First-principles data

Fe2PtAl3 [P4/mmm], +1% uniaxial strain along [100]
functional: DFT-LDA
magnetization M: 0.08 μ_B/atom

Sn$_{4}$VTe$_{10}$ [P$\bar{3}$m1]
functional: PBEsol+DMFT
highest long-lived on-site d-electron moment in the paramagnetic (PM) phase: 2.643 μB
largest instantaneous d-shell moment m$_{inst}$: 2.931 μB

Sn$_{2}$TiSc$_{3}$N$_{2}$ [P3m1]
functional: rev-vdW-DF2
remark: doubtful: it includes the strain energy of another functional's geometry
E$_{f}$: -1.36 eV atom⁻¹

AlGaNAs [Pmm2], Pmm2 order with 67% unlike pairs
functional: HSE
remark: doubtful: it includes the strain energy of another functional's geometry
E$_{rel}$ (reference: Pmm2 ordering, 44% unlike pairs): -4.869 meV atom⁻¹

MoVP$_{2}$ [P6$_{3}$/mmc]
functional: LDA (VWN)
density of states within about 0.2 eV of the Fermi energy: 0.542 states/eV per atom

Al$_{4}$Cu$_{2}$Ir [Cmmm]
functional: PET-OMAD-S (machine-learned potential)
lowest optical phonon frequency at Γ (imaginary shown as negative): 86.62 cm-1

TaRuPb$_{2}$O$_{6}$ [P4/mmm], (110) biaxial strain, ε = +2%
functional: r2SCAN+SOC
magnetization M: 0.10 μ_B/atom

Ga$_{4}$ZnPd$_{3}$Sr$_{2}$ [P$\bar{4}$m2]
functional: GGA-PBEsol
lowest optical phonon frequency at Γ (imaginary shown as negative): 33.49 cm-1

C2H4N2NiSe4 [P21/c]
functional: rVV10
mass density: 3.324 g/cm³
average nearest-neighbor distance ⟨d$_{NN}$⟩: 1.441 Å
a: 8.076 Å
unit cell dimension b: 12.04 Å
c lattice constant: 11.53 Å
conventional unit cell angle β: 129.8 degrees

V3GeN [Cmcm], +3.6% biaxial strain in the (001) plane
functional: CHGNet 0.3.0 (machine-learned potential)
volume: 12.3 Å^3/atom

Pt$_{7}$Fe$_{2}$ [P$\bar{3}$1m], uniaxial strain ε = +1% along [0001]
functional: PBEsol+DMFT
highest long-lived on-site d-electron moment in the paramagnetic (PM) phase: 2.826 μB
largest instantaneous d-shell moment m$_{inst}$: 2.978 μB

Al$_{2}$NiPt [Fm$\bar{3}$m]
functional: MS-PBEl
density of states within about 0.2 eV of the Fermi energy: 0.384 states/eV per atom
⟨v$_{F}$⟩: 8.020 10⁵ m/s